Simulation summary

transition-state theory on rev-vdW-DF2//r²SCAN+rVV10 run on Si(100)(2×1) with two Cl atoms per dimer (one on each Si), etch step (*Si)2(*SiCl)CCl + HCl(g) → (*Si)2CHCl + *SiCl2 (HCl breaking the C-Si dimer bond; C in place of the reacting Si atom), supercell cross-section 1.18 nm² (remark: r2SCAN+rVV10 missed its lab check on barriers; a lower path may exist) finished: log base 10 of the number of barrier crossings per second per open site from the gas at 25 °C and 1 Torr = -22.4, log base 10 of the number of barrier crossings per second per open site from the gas at 250 °C and 1 Torr = -11.4, log base 10 of the number of barrier crossings per second per open site from the gas at 600 °C and 1 Torr = -5.4, log10 of the rate constant in s⁻¹ for reaction from the adsorbed state at 25 °C = -15.9
transition-state theory on HSE06-D3(BJ)//r²SCAN+rVV10 with a ωB97M-V cluster correction run on Ge(110):H (1 H per top Ge), etch step (*Ge)(*GeH)2GeBr + H2O(g) → (*Ge)(*GeH)GeBr(OH) + *GeH2 (H2O breaking the Ge-Ge chain bond), supercell cross-section 1.36 nm² (remark: r2SCAN+rVV10 missed its lab check on barriers) finished: log base 10 of the number of barrier crossings per second per open site from the gas at 25 °C and 1 Torr = -39.7, log base 10 of the number of barrier crossings per second per open site from the gas at 250 °C and 1 Torr = -21.6, log base 10 of the number of barrier crossings per second per open site from the gas at 600 °C and 1 Torr = -11.8, log10 of the rate constant in s⁻¹ for reaction from the adsorbed state at 25 °C = -33.9, log10 of the rate constant in s⁻¹ for reaction from the adsorbed state at 250 °C = -14.8
transition-state theory on HSE06-D3(BJ)//r²SCAN+rVV10 run on OH-terminated SiO₂(101) (α-cristobalite, single silanols, 4.9 OH nm⁻²), etch step (*O)3Si(CH3) + OH(g) → (*O)3Si(CH2•) + H2O(g) (OH• taking H), supercell cross-section 1.63 nm² (remark: this method missed its lab check on barriers; a barrierless path may exist; semilocal DFT tends to lower or remove radicals' barriers) finished: log base 10 of the number of barrier crossings per second per open site from the gas at 600 °C and 1 Torr = 4.9
transition-state theory on RPBE//r²SCAN+rVV10 run on bare AlN (112̄0) surface, reaction GeH4(g) → GeH3* + H* (dissociative adsorption; GeH3 goes to the N atom and H to the Al atom) at two bonded surface atoms (bare Al and bare N), slab area 1.07 nm² per cell (remark: r2SCAN+rVV10 missed its lab check on barriers) finished: decadic logarithm of the rate of passage over the barrier (s⁻¹ per empty site) starting from gas at 1 Torr and 1100 °C = -0.6, decadic logarithm of the rate of passage over the barrier (s⁻¹ per empty site) starting from gas at 1 Torr and 1350 °C = -0.1, decadic logarithm of the rate of passage over the barrier (s⁻¹ per empty site) starting from gas at 1 Torr and 1600 °C = 0.3
transition-state theory on ωB97M-V//r²SCAN+rVV10 run on hydroxyl-covered β-Ga₂O₃(010) surface bearing 5.8 terminal and 5.8 bridging OH groups nm⁻², reaction O-GaEt2* + H2O2 → O-GaEt(OEt)* + H2O (oxidant's insertion; following O-H* + GaEt3 → O-GaEt2* + C2H6; the grafted Ga is bonded to one O and one OH of the surface), periodic surface cell, 1.37 nm² (remark: not checked against measurements; a higher saddle may lie on the way; a lower path may exist; a structure isn't fully relaxed; the barrier may be largely the molecule's release from another site) finished: decadic logarithm of the rate per available site in 1/s, from the gas phase over the barrier, at 1 Torr and 200 °C = -8.9, decadic logarithm of the rate per available site in 1/s, from the gas phase over the barrier, at 1 Torr and 300 °C = -7.1, decadic logarithm of the rate per available site in 1/s, from the gas phase over the barrier, at 1 Torr and 400 °C = -5.8, log10 of the rate constant in s⁻¹ from the adsorbed state at 100 °C = -13.8, log10 of the rate constant in s⁻¹ from the adsorbed state at 200 °C = -8.1, log10 of the rate constant in s⁻¹ from the adsorbed state at 300 °C = -4.4
transition-state theory on rev-vdW-DF2//r²SCAN+rVV10 run on uncovered amorphous HfO₂ surface, etch step SF6(g) → F (on 1 Hf) + SF5 (on 1 Hf and 1 O) (SF6 breaking its S-F bond), 1.19 nm^2 surface supercell (remark: not checked against measurements; a lower path may exist; one patch of a glass that a learned potential made) finished: log10 of the rate in s⁻¹ at which a free site reacts over the barrier with the gas at 1 Torr, 25 °C = -7.8, log10 of the rate in s⁻¹ at which a free site reacts over the barrier with the gas at 1 Torr, 250 °C = -2.8, log10 of the rate in s⁻¹ at which a free site reacts over the barrier with the gas at 1 Torr, 600 °C = 0.1, log10 of the rate constant (s⁻¹) from the adsorbed state at 25 °C = -2.2, log10 of the rate constant (s⁻¹) from the adsorbed state at 250 °C = 4.8, log10 of the rate constant (s⁻¹) from the adsorbed state at 600 °C = 8.6
transition-state theory on ωB97M-V//r²SCAN+rVV10 with a CCSD(T) cluster correction run on β-Si3N4(0001) with 6.0 NH2 and 6.0 NH per nm², reaction N-H* + SiHCl3 → N-SiHCl2* + HCl (first ligand exchange), 1.50 nm² cell (remark: r2SCAN+rVV10 missed its lab check on barriers; a lower path may exist) finished: decadic logarithm of the rate per available site in 1/s, from the gas phase over the barrier, at 1 Torr and 100 °C = 2.0, decadic logarithm of the rate per available site in 1/s, from the gas phase over the barrier, at 1 Torr and 200 °C = 1.6, decadic logarithm of the rate per available site in 1/s, from the gas phase over the barrier, at 1 Torr and 300 °C = 1.5, decadic logarithm of the rate per available site in 1/s, from the gas phase over the barrier, at 1 Torr and 400 °C = 1.4, log10 of the rate constant in s⁻¹ from the adsorbed state at 100 °C = 5.1, log10 of the rate constant in s⁻¹ from the adsorbed state at 200 °C = 6.5
transition-state theory on rev-vdW-DF2//r²SCAN+rVV10 run on Si0.5Ge0.5(100)-(2×1), with one H on each dimer atom, etch step (*Ge)2(*GeH)SiH + HCl(g) → (*Ge)(*GeH)SiHCl + *GeH (HCl breaking the Si-Ge back bond), at the Si that starts bonded to H at 1.49, Ge at 2.38, Ge at 2.39 and Ge at 2.45 Å, whose 2.38 Å bond breaks, 1.22 nm² cell (remark: r2SCAN+rVV10 missed its lab check on barriers; a lower path may exist; one random arrangement of the alloy) finished: log base 10 of the number of barrier crossings per second per open site from the gas at 25 °C and 1 Torr = -14.6, log base 10 of the number of barrier crossings per second per open site from the gas at 250 °C and 1 Torr = -6.9, log base 10 of the number of barrier crossings per second per open site from the gas at 600 °C and 1 Torr = -2.7, log10 of the rate constant in s⁻¹ for reaction from the adsorbed state at 25 °C = -8.5, log10 of the rate constant in s⁻¹ for reaction from the adsorbed state at 250 °C = 0.3
transition-state theory on r²SCAN+rVV10 run on (100) surface of HfF₄, ligand transfer F* + AlCl(CH3)2 → CH3* + AlFCl(CH3), which hands CH3 to a top Hf atom (originally bonded to 6 F; already with 2 CH3 in place of as many F), 1.52 nm^2 surface supercell (remark: this method missed its lab check on barriers; a lower path may exist; the barrier may be largely the molecule's release from another site; the products lie above the transition state) finished: log10 of the rate in s⁻¹ at which a free site reacts over the barrier with the gas at 1 Torr, 350 °C = -6.2, log10 of the rate constant (s⁻¹) from the adsorbed state at 150 °C = -13.0, log10 of the rate constant (s⁻¹) from the adsorbed state at 250 °C = -8.3, log10 of the rate constant (s⁻¹) from the adsorbed state at 350 °C = -5.1
transition-state theory on RPBE//r²SCAN+rVV10 run on otherwise bare InSb(110), reaction H2(g) + CH3* → H* + CH4(g) (exchange with a surface group; the molecule's H atom bonds to the surface group's C atom, and the rest of the molecule stays on the surface) at a surface In atom, H adsorbed on a neighbouring Sb atom, 1.80 nm² slab cell (remark: not checked against measurements) finished: decadic logarithm of the rate per available site in 1/s, from the gas phase over the barrier, at 1 Torr and 300 °C = -10.0, decadic logarithm of the rate per available site in 1/s, from the gas phase over the barrier, at 1 Torr and 400 °C = -8.1, decadic logarithm of the rate per available site in 1/s, from the gas phase over the barrier, at 1 Torr and 500 °C = -6.6
transition-state theory on RPBE//r²SCAN+rVV10 run on hydroxylated wurtzite ZnO(0001), with 5.6 bridging OH per nm², reaction O-InMe(dmp)* + H2O → O-In(OH)(dmp)* + CH4 (co-reactant's ligand exchange; following O-H* + InMe2(dmp) → O-InMe(dmp)* + CH4; the grafted In is bonded to one O and one OH of the surface; dmp = 3-dimethylaminopropyl), 1.08 nm² cell (remark: r2SCAN+rVV10 missed its lab check on barriers; a higher saddle may lie on the way; other bonds change too; the polar slab has an unscreened field; the reference surface relaxed to a lower form) finished: decadic logarithm of the rate per available site in 1/s, from the gas phase over the barrier, at 1 Torr and 200 °C = -3.5, decadic logarithm of the rate per available site in 1/s, from the gas phase over the barrier, at 1 Torr and 300 °C = -2.5, decadic logarithm of the rate per available site in 1/s, from the gas phase over the barrier, at 1 Torr and 400 °C = -1.8, log10 of the rate constant in s⁻¹ from the adsorbed state at 100 °C = 2.2, log10 of the rate constant in s⁻¹ from the adsorbed state at 200 °C = 4.7, log10 of the rate constant in s⁻¹ from the adsorbed state at 300 °C = 6.3
transition-state theory on rev-vdW-DF2//r²SCAN+rVV10 run on clean InAs(001)-β2(2×4), reaction In(CH3)3(g) → In(CH3)2* + CH3* (dissociative adsorption) at the two atoms of one dimer (bare As and bare As), the dimer is a top one, 2.96 nm² cell (remark: r2SCAN+rVV10 missed its lab check on barriers; a barrierless path may exist) finished: decadic logarithm of the rate per available site in 1/s, from the gas phase over the barrier, at 1 Torr and 400 °C = -3.0, decadic logarithm of the rate per available site in 1/s, from the gas phase over the barrier, at 1 Torr and 550 °C = -2.3, decadic logarithm of the rate per available site in 1/s, from the gas phase over the barrier, at 1 Torr and 700 °C = -1.8, log10 of the rate constant in s⁻¹ from the adsorbed state at 400 °C = 4.8, log10 of the rate constant in s⁻¹ from the adsorbed state at 550 °C = 6.2, log10 of the rate constant in s⁻¹ from the adsorbed state at 700 °C = 7.2
transition-state theory on ωB97M-V//r²SCAN+rVV10 run on otherwise H-passivated C(111) diamond surface, reaction B(CH3)3(g) → B(CH3)2* + CH3* (dissociative adsorption) at two neighbouring top atoms (bare C and bare C), periodic surface cell, 0.88 nm² (remark: r2SCAN+rVV10 missed its lab check on barriers; a spin crossing wasn't calculated; a structure isn't fully relaxed; its electronic state is in doubt) finished: decadic logarithm of the rate per available site in 1/s, from the gas phase over the barrier, at 1 Torr and 700 °C = 0.5, decadic logarithm of the rate per available site in 1/s, from the gas phase over the barrier, at 1 Torr and 900 °C = 0.3, decadic logarithm of the rate per available site in 1/s, from the gas phase over the barrier, at 1 Torr and 1100 °C = 0.2
transition-state theory on HSE06-D3(BJ)//r²SCAN+rVV10 run on unmodified (001) face of monoclinic-phase WO₃, etch step *W + *OH + HF(g) → *W-F + H2O(g) (HF turning OH into H2O; once the site has reacted with 1 HF), 1.08 nm^2 surface supercell (remark: not checked against measurements; the barrier may be largely the molecule's release from another site; the products lie above the transition state) finished: log10 of the rate in s⁻¹ at which a free site reacts over the barrier with the gas at 1 Torr, 600 °C = 4.6
transition-state theory on rev-vdW-DF2//r²SCAN+rVV10 run on clean GaAs(110), strained by −1.5% in its plane, reaction PH3(g) → PH2* + H* (dissociative adsorption; PH2 goes to the Ga atom and H to the As atom) at two bonded surface atoms (bare Ga and bare As), 1.31 nm² cell (remark: r2SCAN+rVV10 missed its lab check on barriers) finished: decadic logarithm of the rate per available site in 1/s, from the gas phase over the barrier, at 1 Torr and 400 °C = -3.1, decadic logarithm of the rate per available site in 1/s, from the gas phase over the barrier, at 1 Torr and 550 °C = -2.1, decadic logarithm of the rate per available site in 1/s, from the gas phase over the barrier, at 1 Torr and 700 °C = -1.3, log10 of the rate constant in s⁻¹ from the adsorbed state at 400 °C = 2.8, log10 of the rate constant in s⁻¹ from the adsorbed state at 550 °C = 4.5, log10 of the rate constant in s⁻¹ from the adsorbed state at 700 °C = 5.8
transition-state theory on HSE06-D3(BJ)//r²SCAN+rVV10 run on amorphous Si2N2O with 1.7 NH2, 3.4 OH and 3.4 NH per nm², etch step (*NH)(*O)SiF2 + HF(g) → (*NH)SiF3 + *OH (HF breaking the Si-O back bond; once the site has reacted with 1 HF), at the Si that starts bonded to F at 1.58, F at 1.60, O at 1.62 and N at 1.68 Å, whose 1.62 Å bond breaks, 1.18 nm² cell (remark: r2SCAN+rVV10 missed its lab check on barriers; a higher saddle may lie on the way; its edge-sharing tetrahedra may be unusually reactive; one patch of a glass that a learned potential made; one site of one small amorphous model; the surface is metastable, as it has a lower form) finished: log base 10 of the number of barrier crossings per second per open site from the gas at 250 °C and 1 Torr = -8.0, log base 10 of the number of barrier crossings per second per open site from the gas at 600 °C and 1 Torr = -4.0, log10 of the rate constant in s⁻¹ for reaction from the adsorbed state at 25 °C = -20.8, log10 of the rate constant in s⁻¹ for reaction from the adsorbed state at 250 °C = -6.6, log10 of the rate constant in s⁻¹ for reaction from the adsorbed state at 600 °C = 1.0